Simulation summary

Formula & Space group & Case & Method & Remark & Result & observed \\
\hline
Mg$_{3}$Sn & P6$_{3}$/mmc & - & revPBE+D3(BJ) & - & volume 21.1 Å³ per atom & - \\
Ti$_{2}$N$_{2}$O & Cmc2$_{1}$ & neutral N vacancy defect (Vac$_\text{N}$), pure-element reservoirs, 30-atom supercell & SevenNet-l3i5 (machine-learned potential) & - & formation energy 3.71 eV & - \\
Co$_{2}$Sb (100) & P4/nmm & 7.4 Å thin film & DFT (PBEsol) & - & net magnetic moment 0.74 μB per atom & - \\
LuAlO$_{3}$ (LuAP) & Imma & - & DFT (PBEsol) & - & static dielectric constant 32.9 & LuAlO3 (hexagonal): static permittivity 10 (film, accumulation capacitance) \\
YAl2N3 & Cmc21 & - & PET-OMat-S (machine-learned potential) & - & formation energy -1.48 eV per atom & - \\
ordered Hf$_{0.5}$Zr$_{0.5}$O$_{2}$ (010) & P2$_{1}$/m & 7.2 Å thin film & DFT (PBEsol) & - & mean distance to the nearest neighbour 2.006 Å; distance between the film's outermost nuclei 5.656 Å; shortest distance between two atoms 1.986 Å & - \\
RuPd2NiSi8 & Cm & - & MACE-MPA-0 (machine-learned potential) & - & shear modulus (Hill average) 17.89 GPa; Young's modulus (Hill average) 51.23 GPa; highest zone-centre vibration of the computed cell 343.6 cm⁻¹; Poisson's ratio (Hill average) 0.431; longitudinal speed of sound in a polycrystal 5.234 km/s; transverse speed of sound in a polycrystal 1.817 km/s & - \\
Pb$_{3}$SSe$_{2}$ (11-20) & P-3m1 & 6.5 Å thin film & DFT (r2SCAN) & - & ionization potential 4.40 eV & - \\
In3Ga3P5Sb & Pm & - & DFT (PBE) & - & mean distance from P to its 4 nearest neighbours 2.508 Å & - \\
Rh & - & (110) film, about 8 Å thick, with Cu for the outermost Rh & DFT (LDA) & - & density of states within about 0.2 eV of the Fermi level 1.411 states/eV per atom & - \\
RuIrCo & P3m1 & neutral Ru vacancy defect (Vac$_\text{Ru}$), 27 atoms per supercell & DFT (r2SCAN) & - & density of states within about 0.4 eV of the Fermi level 1.067 states/eV per atom; spin polarisation near the Fermi level -19.84 %; largest spin moment on one atom 1.934 μB & - \\
rock-salt YAs & Fm-3m & (001) surface, 5.7 Å film & DFT (r2SCAN) & doubtful: the gap is so narrow that the bands may be crossed or inverted & calculated band gap 0.11 eV & - \\